First-principles data

[r2SCAN+rVV10] AgAuIn2S4 (I-42m): calculated smallest direct gap = 0.13 eV, calculated Eg^SOC = 0.06 eV
[r2SCAN meta-GGA] AuAg3S2 (I4132): EFG Vzz (Ag) = -5.03 ×10²¹ V/m², quadrupole asymmetry parameter for silver = 0.24, EFG Vzz (S) = 2.39 ×10²¹ V/m², quadrupole asymmetry parameter for sulfur = 0.00, S quadrupolar coupling magnitude = 4.02 MHz, highest S NQR frequency = 2.01 MHz
[r2SCAN+U] Ni3CuO4 (Cmmm): modulus of elasticity in shear = 90.2 GPa, elastic modulus (E) = 235 GPa, Poisson ratio (ν) = 0.30, mass density = 6.79 g cm⁻³, bulk modulus −V(∂P/∂V) = 189 GPa, Ranganathan–Ostoja-Starzewski anisotropy index = 0.30
[r2SCAN meta-GGA] Ca2HfTaAs4 (P2/m): real permittivity ε′ at 633 nm = 3.9, optical dielectric constant (imaginary part, 633 nm) = 9.2